Computed values

According to DFT-PBEsol, Ta$_{6}$V$_{2}$CrCo$_{3}$ (space group Immm) has a D(E) averaged from about 0.4 eV below to about 0.4 eV above E$_{F}$ of 0.896 states/eV per atom, a spin polarization P close to the Fermi level of 13.95 %, an isotropic shear modulus μ (Hill approximation) of 88.19 GPa, an E$_{Hill}$ of 234.2 GPa, an ω$_{max}$(Γ) of the simulation cell of 284.5 cm⁻¹ and a highest spin magnetic moment among all atomic sites of 0.679 μ_B.
According to HSEsol, CrPdFe$_{4}$ (space group F-43m) has a D(E) averaged from about 0.4 eV below to about 0.4 eV above E$_{F}$ of 0.323 states/eV per atom, a spin polarization P close to the Fermi level of -16.24 % and a highest spin magnetic moment among all atomic sites of 3.802 μ_B.
At the DFT-PBEsol level, Hf$_{2}$TiN$_{2}$ (space group C2/m) shows a D(E) averaged from about 0.4 eV below to about 0.4 eV above E$_{F}$ of 0.519 states/eV per atom and an ω$_{max}$(Γ) of the simulation cell of 546.0 cm⁻¹.
According to DFT-PBEsol, NiMn (space group Pmmn) has a D(E) averaged from about 0.4 eV below to about 0.4 eV above E$_{F}$ of 1.461 states/eV per atom and an ω$_{max}$(Γ) of the simulation cell of 317.9 cm⁻¹.
According to DFT-PBEsol, Cu$_{2}$CoSiSe$_{4}$ (space group I-42m) has a D(E) averaged from about 0.4 eV below to about 0.4 eV above E$_{F}$ of 0.434 states/eV per atom and a highest spin magnetic moment among all atomic sites of 1.903 μ_B.
At the vdW-DF2 level, ordered Hf$_{0.5}$Zr$_{0.5}$NbV$_{2}$Ge$_{2}$ (space group I4mm) shows a D(E) averaged from about 0.4 eV below to about 0.4 eV above E$_{F}$ of 0.509 states/eV per atom.
According to HLE17, Sc$_{2}$TiNbO$_{7}$ (space group Cm) (remark: doubtful: a missing or small moment may come from starting with too little spin, or none) has a D(E) averaged from about 0.4 eV below to about 0.4 eV above E$_{F}$ of 0.346 states/eV per atom.
At the r2SCAN+rVV10 level, Nb$_{3}$Mo$_{2}$Co (space group P4/mmm) shows a D(E) averaged from about 0.4 eV below to about 0.4 eV above E$_{F}$ of 0.847 states/eV per atom.